Simulation summary

cubic TlTaO3 [Pm-3m] was studied in DFT (PBEsol), where its bulk modulus K equals 206 GPa.

Within r2SCAN+rVV10, CaInN [Cmcm] is found to have a bulk modulus K of 82 GPa.

Within DFT (r2SCAN), GdLuSiO5 [P21/c] is found to have a bulk modulus K of 144 GPa.

Within DFT (r2SCAN), orthorhombic HfMoSi [Pnma] is found to have a bulk modulus K of 197 GPa.

orthorhombic Tl2InSe3 [Ibam] was studied in r2SCAN+rVV10, where its bulk modulus K equals 32 GPa.

orthorhombic WIr2 [Cmcm] was studied in DFT (r2SCAN), where its bulk modulus K equals 370 GPa.

Within DFT (r2SCAN), Ta3MoNi2N [Fd-3m] is found to have a bulk modulus K of 274 GPa.

Within DFT (r2SCAN), monoclinic WAl4 [Cm] is found to have a bulk modulus K of 126 GPa.

Within DFT (PBEsol), InGa3Te4 [I422] is found to have a bulk modulus K of 30 GPa.

MgCdZn2Be4Te8 [P-4] was studied in DFT (r2SCAN), where its bulk modulus K equals 51 GPa.

Within DFT (r2SCAN), trigonal Ti4IrB3C2 [P-3m1] is found to have a bulk modulus K of 255 GPa.

NiIrSi4 [P4/mmm] was studied in DFT (r2SCAN), where its bulk modulus K equals 183 GPa.

Within r2SCAN+rVV10, orthorhombic mercuric sulfate (HgSO4) [Pmn21] is found to have a bulk modulus K of 79 GPa.

Within DFT (r2SCAN), hexagonal LaIr2Al9 [P6/mmm] is found to have a bulk modulus K of 102 GPa.

Within DFT (r2SCAN), BaAgPO4 [P21/c] is found to have a bulk modulus K of 53 GPa.

tetragonal SiOS3 [I-4] was studied in r2SCAN+rVV10, where its bulk modulus K equals 15 GPa.